First-principles data

* Al3Sc (Pm-3m), L12 structure, under a constant hydrostatic pressure of 8 GPa, in tension along [111], other stresses relaxed, stress and strain counted from the hydrostatic state: r2SCAN meta-GGA true tensile stress at 1% strain 2.49 GPa, true tensile stress at 2.5% strain 5.86 GPa, true tensile stress at 5% strain 10.7 GPa, true tensile stress at 7.5% strain 14.7 GPa, true tensile stress at 10% strain 18.0 GPa, true tensile stress at 12.5% strain 20.8 GPa
* SnO2 (P42/mnm), rutile-type structure, in tension along [110], other stresses relaxed: RPBE true tensile stress at 1% strain 2.68 GPa, true tensile stress at 2.5% strain 6.28 GPa, true tensile stress at 5% strain 11.2 GPa, true tensile stress at 7.5% strain 14.6 GPa
* CuI (cuprous iodide) (F-43m), tensile axis ∥ [100], all other σ_ij = 0: RPBE (remark: past the first instability in r2SCAN) true tensile stress at 45% strain 10.1 GPa, true tensile stress at 47.5% strain 10.3 GPa, true tensile stress at 50% strain 10.5 GPa, true tensile stress at 52.5% strain 10.7 GPa, true tensile stress at 55% strain 10.8 GPa, true tensile stress at 57.5% strain 10.9 GPa
* CoSi (cobalt monosilicide) (P2₁3), B20 structure, [110] uniaxial tensile loading, lateral stresses relaxed to zero: r2SCAN meta-GGA true tensile stress at 13.2% strain 26.5 GPa, true tensile stress at 15% strain 25.5 GPa
* NbAl₃ (niobium trialuminide) (I4/mmm), D0₂₂, [101] uniaxial-stress tension (transverse and shear stresses zero): r2SCAN meta-GGA true tensile stress at 15% strain 22.5 GPa, true tensile stress at 17.5% strain 23.0 GPa, true tensile stress at 20% strain 22.3 GPa
* Cu (copper) (Fm-3m), ordered alloy with Ag substituting for 1 of 16 Cu atoms, neutral Cu₁₅Ag cell with Im-3m symmetry, [110] tension, lateral contraction and shears free to relax: DFT (PBEsol) true tensile stress at 1% strain 1.39 GPa, true tensile stress at 2.5% strain 2.99 GPa, true tensile stress at 5% strain 4.63 GPa, true tensile stress at 6.2% strain 4.95 GPa, true tensile stress at 7.5% strain 5.05 GPa, true tensile stress at 8.8% strain 4.87 GPa
* Ag (Fm-3m), in tension along [211], other stresses relaxed: DFT (PBEsol) true tensile stress at 1% strain 0.95 GPa, true tensile stress at 2.5% strain 2.28 GPa, true tensile stress at 5% strain 4.28 GPa, true tensile stress at 7.5% strain 5.86 GPa